According to PBEsol, a film, in (110) orientation, of Nb4 Rh1 Ta3 (t ≈ 9 Å, outermost Nb atoms replaced with V) has an electron work function of 4.49 eV.